Simulation summary

[MACE-MPA-0 (machine-learned potential)] GeSO (Cm) (remark: doubtful: it includes the strain energy of another functional's geometry): energy of mixing from GeS2 and GeO2 in the P63mc structure = 66.62 meV/atom